First-principles data

compound  symmetry  system  method  remark  result
Mn at the Σ13 (510)[001] symmetric tilt grain boundary in bcc Mo  -  substituting for Mo, 3.95 solute atoms per nm²  DFT-PBEsol  the functionals differ on the solute's moment  Mn impurity moment 0.00 μB
monoclinic HfO2  P21/c  Al on Hf's site next to Sr on Hf's site, charge -3, atom: Sr with 7 O at 2.29 to 2.56 Å, part of the defect  PBEsol ΔSCF on r2SCAN geometries  such values missed their lab check, which had only other elements  Sr 3d core-level shift with respect to Sr_Hf in the -2 charge state 0.14 eV
perovskite modification of KNbO<sub>3</sub>  -  (111)-oriented film under -2% biaxial strain, space group R3m, pseudocubic setting with a ≤ b ≤ c  DFT (LDA)  not checked against measurements  lattice parameter along the a axis 3.933 Å; cell parameter along the b axis 3.934 Å; lattice parameter c 3.934 Å; V<sub>cell</sub>/Z 60.82 Å^3; average bond angle at the anions bridging octahedra 173.9 °; maximum deviation of the cell angles from 90° 1.4 °
hydroxyl-terminated α-Al<sub>2</sub>O<sub>3</sub>(0001), 15.3 bridging OH per nm²  -  reaction O-H* + (O)2AlEt* → (O)3Al* + C2H6 (later ligand exchange; following O-H* + AlEt3 → O-AlEt2* + C2H6 and then O-H* + O-AlEt2* → (O)2AlEt* + C2H6; the grafted Al is bonded to two O and one OH of the surface), lateral cell area of 1.37 nm²  HSE06-D3(BJ)//r2SCAN+rVV10  r2SCAN+rVV10 missed its lab check on barriers  E<sub>a</sub> 1.09 eV; barrier for the back reaction of the adsorbed products 1.45 eV
Cl-adsorbed Ta(110) (θ = 9.8 Cl/nm², initially adsorbate-free surface)  -  removal of one surface atom as TaCl3(g), A = 0.92 nm² per surface cell  rev-vdW-DF2//r2SCAN+rVV10  not checked against measurements; an upper bound  E<sub>removal</sub> (easiest site found, any ligands from the surface) 6.86 eV
oxidation of the Si–H bond in SiH(OH)<sub>2</sub>-H by H<sub>2</sub>O<sub>2</sub> in aqueous solution  -  oxidation by a one-step mechanism, 1 mol dm⁻³ etchant, 3 explicit water molecules added  PBE0-D3(BJ)/SMD//B3LYP-D4  this method missed its lab check  Gibbs energy change ΔG for forming the prereaction complex from the separated reactants at 25 °C 17.4 kJ mol⁻¹; Gibbs free energy of the transition state (Si–O and H–O formation, Si–H and O–O cleavage) relative to the separated reactants at 25 °C 108.7 kJ mol⁻¹; free energy of the product complex with respect to the isolated reactants at 25 °C -438.3 kJ mol⁻¹
titanium(III) nitride  Fm-3m  ordered substitutional alloy with Ta occupying 1/8 of the Ti sites, neutral Ti7TaN8 cell of symmetry Fm-3m, in tension along [100], other stresses relaxed  DFT-r2SCAN  -  transverse strain along [010] at 15% tensile strain -2.2 %; transverse strain along [010] at 17.5% tensile strain -2.5 %
a bilayer of BiTeCl (Cl-Bi-Te from the bottom) on BiTeCl (Te-Bi-Cl from the bottom) in AbC CaB stacking  -  sites lettered from the bottom, anions in capitals  optB86b-vdW  not checked against measurements; sensitive to the choice of valence shells  ΔE<sub>stack</sub> vs. AbC AbC 94.24 meV per unit cell; d<sub>int</sub> (distance between the layers' facing atomic planes) 3.554 Å
the aqueous oxidation of the Si-Si bond of SiF3-SiH2CH3 (a cluster model of carbon-doped silicon) by HO2⁻  -  3 further explicit waters, etchant at 1 mol/L, multistep oxidation  ωB97M-V/C-PCM//B3LYP-D4  this method missed its lab check; another path, with a much lower barrier, may be taken instead  overall free-energy barrier ΔG‡ (25 °C, largest climb from the reactants or any earlier minimum) 37.6 kJ mol⁻¹; log₁₀(k<sub>TST</sub>/s⁻¹) per bond (25 °C, [etchant] = 1 M) 6.2
product-side complex on the gas-phase silylation pathway from Co(CH<sub>2</sub>CHCH<sub>2</sub>)(CO)<sub>3</sub> + SiHCl<sub>3</sub> to Co(SiCl<sub>3</sub>)(CO)<sub>3</sub> + CH<sub>3</sub>CHCH<sub>2</sub>  -  multiplicity: singlet  ωB97X-D3(BJ)  -  cobalt–carbon distance for the bond that the reaction cleaves 2.11 Å; Co-C Mayer bond order (bond broken by the reaction) 1.14; hydrogen–silicon distance for the bond that the reaction cleaves 4.28 Å; H-Si Mayer bond order (bond broken by the reaction) 0.00; d(Co–Si) for the bond formed by the reaction 2.24 Å; Mayer bond order of the new Co–Si bond made by the reaction 0.87
α-cristobalite SiO2(101) with 4.9 single silanols per nm²  -  band of the O-H stretch of OH bonded to Hf and Si (one mode per cell) at the reacting site after the step Hf-O-H* + ZnEt2 → Hf-O-ZnEt* + C2H6 (earlier: HfCl4 binds at O-H and loses Cl as HCl, then H2O replaces the grafted group's Cl with OH, releasing HCl (three times)), 1.6 nm² cell  rev-vdW-DF2  the product may have lower forms  mean length of the bonds involved in the stretch 0.980 Å
gaseous Sc(OMe)  -  name: methoxoscandium  binary-encounter-Bethe (BEB) theory on G0W0 levels//ωB97X-D3(BJ)  not checked against measurements  total EI cross section (8 eV) 1.08 Å²; total EI cross section (10 eV) 2.06 Å²; total EI cross section (12 eV) 2.97 Å²; total EI cross section (15 eV) 4.22 Å²; total EI cross section (20 eV) 6.15 Å²; total EI cross section (30 eV) 8.46 Å²
a-InGaZnO (In:Ga:Zn = 2:1:1)  -  Zn atom (bonded to 4 O at 1.89 to 2.29 Å), quenched sample no. 8, free of defects  r2SCAN with semicore states  such values missed their lab check; a learned potential made the glass  C_Q (e²qQ/h) of ⁶⁷Zn -32.7 MHz
the reaction Si2H6* → SiH3SiH2* + H* on Ni/Si-terminated NiSi(111) precovered with 6.9 Cl per nm²  -  1.16 nm² cell  RPBE//rev-vdW-DF2  the surface itself rearranges; it binds differently on the clean surface; the clean surface's value is doubtful  ΔΔE_TS (covered − clean, each vs. gas phase) 0.60 eV
low-density a-InGaZnO<sub>4</sub> (ρ = 4.75 g/cm³)  -  O atom (bonded to 2 In and 1 Ga; 2.55 Å from the defect) at an O vacancy holding one H (charge -1; as H on metal; the missing O was bonded to 3 In; nearest metals In at 1.7 Å, In at 1.7 Å, In at 2.2 Å, Zn at 3.1 Å and Zn at 3.3 Å)  HSE06 on r2SCAN geometries  such values missed their lab check; a learned potential made the glass; it may ionize in a larger cell; metals trap two of the electrons, and in HSE06 such forms are almost never as stable as charge +1  ¹⁷O C_Q 4.33 MHz
interstitially incorporated Ni in amorphous MgSiO<sub>3</sub>  -  charge state +1, averaged over the lowest-energy site in each cell  DFT-r2SCAN  a learned potential made the glass  Bader partial charge of nickel 0.69 e; N↑ − N↓ 1 μB
reaction Si2H6* → SiH3SiH2* + H* on Si-terminated tetragonal MoSi2(112) precovered with 3.6 (Cp) per nm²  -  lateral cell area: 1.65 nm²  RPBE//rev-vdW-DF2  not checked against measurements; the search may have missed a lower arrangement of the layer  reaction energy for separately adsorbed reactants and products 0.82 eV
HfO<sub>2</sub> with the monoclinic P21/c structure and dual cation substitution by Mg (6.25%) and Nb (12.5%)  -  0 GPa, Hf<sub>26</sub>Nb<sub>4</sub>Mg<sub>2</sub>O<sub>64</sub> quasirandom supercell, single configuration  r2SCAN+rVV10  -  effective coordination number of Nb 6.2; mean bond distance of Nb to its bonded neighbours 2.027 Å; effective coordination number of Hf 6.7; mean bond distance of Hf to its bonded neighbours 2.121 Å; effective coordination number of Mg 6.4; mean bond distance of Mg to its bonded neighbours 2.150 Å
wurtzite aluminium nitride  P6<sub>3</sub>mc  nearest-neighbor Mg<sub>Al</sub>–B<sub>Al</sub> pair, charge 0, spin 1/2, about Cs symmetry, nucleus: N with 3 Al at 1.89 to 1.90 Å, with the most spin  DFT-HSE06  -  p contribution to the site's PAW-sphere spin magnetisation 0.516 electrons
zinc(II) sulfide  P6<sub>3</sub>mc  wurtzite phase, under uniaxial tensile stress in the [2-1-10] direction  DFT-r2SCAN  -  deformation energy ΔE at 30% strain in tension 276.0 meV per atom; deformation energy ΔE at 32.5% strain in tension 303.0 meV per atom
the reaction SiH2Br2* → SiH2Br* + Br* on Si-terminated ZrSi2(021) (axes c < a < b)  -  -  harmonic transition-state theory on optB88-vdW//rev-vdW-DF2  the same calculation in rev-vdW-DF2 missed its lab check on barriers; the saddle is mainly another motion than the bond's breaking  log10 k<sub>f</sub>(200 °C) in s⁻¹ 10.1; log10 k<sub>f</sub>(300 °C) in s⁻¹ 10.5; log10 k<sub>f</sub>(400 °C) in s⁻¹ 10.8; log₁₀(k_−1/s⁻¹), reverse step, per site with θ = 1 for each reacting adsorbate, T = 300 °C -3.4; log10 of the reactive sticking probability at 300 °C -1.5
hexagonal La2O3  P-3m1  Bi on La's site, net spin 0 μB at charge 0 and 1 μB at charge -1, in a metastable form at charge 0  DFT-HSE06  one charge is never the lowest (negative U); from an extrapolated curve; such values missed their lab check  relaxation energy in charge state -1, from the equilibrium geometry of charge state 0 1.53 eV; Huang–Rhys S of the final charge state -1 after a vertical transition at the geometry of charge state 0 63
a free-standing (110) film of 4 cation layers cut from polar orthorhombic (Pca21) ZrO2  -  polar axis c, bare  HSE06 on r2SCAN+rVV10 geometries  not checked against measurements; it may have no barrier to the lower form; only metastable  E<sub>surf</sub> (mean of both faces) 1.45 J/m^2; energy with respect to the bulk monoclinic (P21/c) phase 905.4 meV per cation; magnitude of the vacuum-level step across the film 0.00 eV
bimolecular gas-phase exchange NbF<sub>5</sub> + Ga(CH<sub>3</sub>)<sub>3</sub> → Nb(CH<sub>3</sub>)F<sub>4</sub> + Ga(CH<sub>3</sub>)<sub>2</sub>F  -  -  collision-limit rate theory on ωB97M-V//ωB97X-D3(BJ)  not checked against measurements; no saddle was found, and the real rate may be far lower  upper limit to log10 of the reaction efficiency k/k<sub>coll</sub> at 100 °C (high-pressure limit) -2.8; upper limit to log10 of the reaction efficiency k/k<sub>coll</sub> at 200 °C (high-pressure limit) -2.0; upper limit to log10 of the reaction efficiency k/k<sub>coll</sub> at 300 °C (high-pressure limit) -1.5; upper limit to log10 of the reaction efficiency k/k<sub>coll</sub> at 400 °C (high-pressure limit) -1.1
zinc blende aluminium arsenide  F-43m  nearest-neighbor Va<sub>Al</sub>–O<sub>As</sub> pair, lowest-energy configuration for each charge state  DFT-HSE06  not checked against measurements  trap level E<sub>t</sub> − E<sub>v</sub> (-/2-) 1.06 eV; ∂(ε(-1/-2) − E<sub>VBM</sub>)/∂P -8 meV/GPa; shift per unit pressure of the (-1/-2) trap depth measured from the conduction band edge, E<sub>C</sub> − E<sub>T</sub> -13 meV/GPa
elemental silicon  Fd-3m  interstitial Ar at the perfect screw dislocation, Burgers vector 1/2⟨110⟩, line along ⟨110⟩, core structure: glide set, reconstructed with a double period, one defect per 15.4 Å of line  DFT-r2SCAN  this method missed its lab check; the core shifts or is rebuilt, so it depends on the defects' spacing  binding energy to the dislocation (positive = attractive) at a Fermi level 0.21 eV above the VBM 5.41 eV; binding energy to the dislocation (positive = attractive) at a Fermi level 0.57 eV above the VBM 5.41 eV
iridium monosilicide  Pnma  MnP structure with b < a < c, sheared on the (100) plane in the [010] direction, remaining stresses relaxed to zero  RPBE  -  shear stress based on instantaneous area at a shear strain γ of 1.4% 1.27 GPa; shear stress based on instantaneous area at a shear strain γ of 3.5% 3.09 GPa; shear stress based on instantaneous area at a shear strain γ of 7% 5.55 GPa; shear stress based on instantaneous area at a shear strain γ of 10.5% 7.01 GPa; shear stress based on instantaneous area at a shear strain γ of 14% 7.71 GPa; shear stress based on instantaneous area at a shear strain γ of 17.5% 8.07 GPa
4H-carborundum  -  As<sub>i</sub> defect, 4H, charge state 0, 1 unpaired electron(s), 1×10²⁰ cm⁻³  PBEsol (partly with r2SCAN force constants) + T-matrix and Boltzmann transport  the same calculation in r2SCAN missed its lab check; leaves out scattering by the defect's spin or reorientation; from a small supercell, whose images affect the defect strongly; rough, as a distortion around the defect is nearly unstable  average rate of phonon scattering by defects at 2 THz 1.7 ns⁻¹; average rate of phonon scattering by defects at 3 THz 15 ns⁻¹; average rate of phonon scattering by defects at 4 THz 210 ns⁻¹; average rate of phonon scattering by defects at 6 THz 260 ns⁻¹; average rate of phonon scattering by defects at 8 THz 200 ns⁻¹; average rate of phonon scattering by defects at 12 THz 150 ns⁻¹
c-boron nitride  -  Ni<sub>B</sub> defect, μ<sub>tot</sub>(q = 0) = 3 μB, μ<sub>tot</sub>(q = -1) = 2 μB  DFT-HSE06  such values missed their lab check  relaxation energy in charge state 0, from the equilibrium geometry of charge state -1 0.45 eV; Huang–Rhys S of the final charge state 0 after a vertical transition at the geometry of charge state -1 5.2; ħω_eff, charge state q = 0, along the 0/-1 configuration coordinate 71 meV; relaxation energy in charge state -1, from the equilibrium geometry of charge state 0 0.47 eV; Huang–Rhys S of the final charge state -1 after a vertical transition at the geometry of charge state 0 5.2; ħω_eff, charge state q = -1, along the 0/-1 configuration coordinate 74 meV
zircon-type ZrSiO<sub>4</sub>  -  nearest-neighbor Va<sub>Zr</sub>–P<sub>Si</sub> pair, charge 0, spin 1/2, about C1 symmetry, nucleus: O with 1 Si at 1.70 Å and 1 Zr at 2.38 Å, with the most spin  DFT-HSE06  this charge is never the stable one  oxygen-17 hyperfine interaction tensor eigenvalue closest to zero 89.4 MHz; intermediate-magnitude principal value of the ¹⁷O hyperfine tensor 92.7 MHz; ¹⁷O HFC principal value A<sub>ii</sub> (greatest in magnitude) -303 MHz; core-polarization contribution to the ¹⁷O isotropic hyperfine coupling constant 110 MHz
amorphous In-Zn mixed oxide with a molar In-to-Zn ratio of 1:1  -  O atom (bonded to 2 In and 2 Zn; 3.12 Å from the defect) at an O vacancy (charge 0; the missing O was bonded to 2 In and 2 Zn; nearest metals In at 1.4 Å, Zn at 1.7 Å, In at 2.6 Å, Zn at 2.7 Å and Zn at 3.0 Å)  LAK on r2SCAN geometries  such values missed their lab check; a learned potential made the glass; it may ionize in a larger cell  ¹⁷O C_Q -1.72 MHz
cubic scandium(III) oxide  Ia-3  nearest-neighbor Va<sub>O</sub>–F<sub>O</sub> pair, net charge -3 e  DFT-r2SCAN  such values missed their lab check, which had only other elements  initial-state Sc 2p BE shift vs. pristine bulk (one atom, 3.7 Å from defect center) -1.31 eV; initial-state Sc 2p BE shift vs. pristine bulk (one atom, 4.1 Å from defect center) -1.12 eV; initial-state Sc 2p BE shift vs. pristine bulk (one atom, 4.4 Å from defect center) -1.27 eV; initial-state Sc 2p BE shift vs. pristine bulk (one atom, 4.6 Å from defect center) -1.13 eV; initial-state Sc 2p BE shift vs. pristine bulk (one atom, 5.4 Å from defect center) -1.16 eV